DFT results

Task: estimate the PBEsol result for a neutral Co-on-Mo antisite (site 1 of 4) in Mo15Co (space group Pm-3m) (32-atom cell).
Answer: mean radial displacement of the defect's first coordination shell (positive outward) 0.007 Å and max. displacement of host atoms 0.047 Å

Task: estimate the r2SCAN result for a neutral Pd-on-Ta antisite in TaPd9Zn2 (space group P4/mmm) (48-atom cell).
Answer: mean radial displacement of the defect's first coordination shell (positive outward) 0.033 Å and max. displacement of host atoms 0.041 Å

Q: What does r2SCAN give for neutral nitrogen on the carbon site (N_C) in Ti4CrCN4 (space group R-3m, rhombohedral) (40-atom simulation cell)?
A: The mean radial displacement of the defect's first coordination shell (positive outward) is 0.009 Å and the max. displacement of host atoms is 0.023 Å.

Q: What does r2SCAN give for a neutral tungsten monovacancy (V_W) (site 1 of 5) in ordered W0.625Mo0.375 (space group Pmm2, orthorhombic) (32-atom simulation cell)?
A: The mean radial displacement of the defect's first coordination shell (positive outward) is -0.027 Å and the max. displacement of host atoms is 0.032 Å.